{"formula": "gas-phase dissociation Ir(acac)(C4H6)⁻ → Ir(C4H6)⁻ + acac", "case": "acac: acetylacetonato, ligand: butadiene", "xc": "ωB97M-V//ωB97X-D3(BJ)", "remark": "not checked against measurements", "dissociation energy at 0 K [eV]": 4.25}